DFT results

huebnerite manganese tungsten oxide
functional: r2SCAN+U
mass density: 7.22 g cm⁻³
energy relative to the most stable decomposition products: -96 meV per atom
observed: density 7.2 g/cm³ (monoclinic, 298 K)

ilmenite-type zinc tin trioxide
functional: r²SCAN
r2SCAN high-frequency relative permittivity: 4.25

PaHfCo2 intermetallic (space group I4/mmm, no. 139)
functional: r2SCAN, from the optical spectrum
ħω_p (Drude): 3.02 eV

ordered Ga0.75Al0.25N (space group P3m1, no. 156)
functional: r²SCAN
B0: 201 GPa

Mn3CoB4 (space group Pm)
functional: r²SCAN
second-largest principal plasma energy ħω_p as a fraction of the largest: 0.95
flat-surface absorptance averaged over the solar spectrum: 43 %
visible light transmittance of a film 10 nm thick: 19.8 %
quasi-static Q_LSPR (−ε1/ε2) at 555 nm: 0.07
reflectivity R(λ = 555 nm): 56 %
ΔR between polarizations at 555 nm: 10 points

Ge2MoO5 (space group P2_1/c, no. 14)
functional: r2SCAN+rVV10
mass density: 4.24 g cm⁻³
energy relative to the most stable decomposition products: 220 meV per atom
energy of cohesion: 5.20 eV/atom

YHfN2 (space group R-3m)
functional: r²SCAN
E_f: -1.98 eV/atom

Zn2Sn2Sb3As (space group C2, no. 5)
functional: r²SCAN
calculated minimum direct energy gap: 0.09 eV

Y5BiP4 (space group R-3m)
functional: r2SCAN+rVV10
mass density: 5.34 g cm⁻³
energy relative to the most stable decomposition products: 19 meV per atom
energy of cohesion: 5.57 eV/atom
electronic density of states at the Fermi level N(EF): 0.17 per eV per atom

scandium tin telluride (Sc2SnTe4) (space group Pnma, no. 62)
functional: HSE
calculated band-gap energy: 1.08 eV

ordered Tl3Te1.5S0.5 (space group C2/m, no. 12)
functional: r2SCAN+rVV10
shear modulus G: 8 GPa
elastic modulus (E): 21 GPa

ZrSeS (space group P3m1, no. 156), temperature: 300
functional: HSE06+D3
lattice thermal conductivity along the c axis at 300 K (BTE, HSE06): 4.28 W m-1 K-1